Calculations on a (11-1)-oriented surface of NaInGe₂O₆ (space group C2/c, No. 15) (outermost layer NaO, subsurface Ge, from the bulk band edges) with r²SCAN yield an E_vac − E_VBM of 7.33 eV.